r2SCAN ΔSCF on r2SCAN+rVV10 geometries predicts that a C atom (bonded to 2 H, C and In; one of 3 alike) of intact adsorbed InEt3 on amorphous InGaZnO$_4$ with 6.9 OH groups/nm² (adsorbed at a surface density of 0.86 × 10¹⁴ per cm²) (remark: its lab check passed, but had no case like this; one small patch, and a learned potential made the glass; the surface is metastable, as it has a lower form) has a C 1s core ionization energy (relative to the vacuum level of the surface with no adsorbate, calibrated using one experimental peak) of 288.11 eV.
ωB97M-V//r2SCAN+rVV10 predicts that the etch step (*NH)(*O)2SiF + HF(g) → (*O)2SiF2···*NH2 (HF adding across the Si-N back bond; NH in place of one of the site's O neighbours) on α-cristobalite SiO2(101) with 4.9 single silanols per nm² (1.63 nm² cell) (remark: r2SCAN+rVV10 missed its lab check on barriers) has an E(TS) − E(adsorbed state) of 1.10 eV, a transition-state energy relative to the separated reactants of 0.68 eV and an E$_b$,rev of 1.11 eV.